{"compound": "Fe (iron)", "space_group": "No. 229", "system": "+1.6% biaxial strain in the (001) plane, other dimensions held", "method": "DFT-r2SCAN", "net spin moment [μB per atom]": 2.53, "measured": "unstrained Fe (Im-3m): saturation moment per atom 2.22 μB (bulk)"}
{"compound": "NiO (nickel(II) oxide)", "space_group": "No. 166", "system": "+1.5% uniaxial strain along [11-20]", "method": "DFT-PBEsol", "net spin moment [μB per atom]": 0.00}
{"compound": "VGaLi2O4", "space_group": "No. 12", "method": "DFT-PBEsol", "net spin moment [μB per atom]": 0.25}
{"compound": "Ba2FeNbO6 (barium iron niobate)", "space_group": "No. 123", "method": "PW91", "net spin moment [μB per atom]": 0.42}
{"compound": "FeSr2O3Cl", "space_group": "No. 129", "system": "-1.5% uniaxial strain along [110]", "method": "DFT-PBEsol", "net spin moment [μB per atom]": 0.61}
{"compound": "NiCdMgF6", "space_group": "No. 163", "method": "PBE+U", "net spin moment [μB per atom]": 0.22}
{"compound": "L12 Pt3Mn", "space_group": "No. 221", "method": "optB88-vdW", "net spin moment [μB per atom]": 1.06, "measured": "saturation moment per atom 1.03 μB (Cu3Au type, 77 K)"}
{"compound": "Pb2NiMnY2", "space_group": "No. 115", "method": "RPBE", "net spin moment [μB per atom]": 0.78}
{"compound": "V2Zr3N5", "space_group": "No. 71", "method": "LAK", "net spin moment [μB per atom]": 0.47}
{"compound": "MnHgTe2", "space_group": "No. 115", "method": "HSE03", "net spin moment [μB per atom]": 0.00}
{"compound": "FeLiS2O8", "space_group": "No. 12", "system": "at 6 GPa", "method": "PBEsol0", "net spin moment [μB per atom]": 0.42}
{"compound": "V3MoSe8", "space_group": "No. 12", "system": "-1.6% biaxial strain in the (001) plane", "method": "DFT (LDA)", "net spin moment [μB per atom]": 0.20}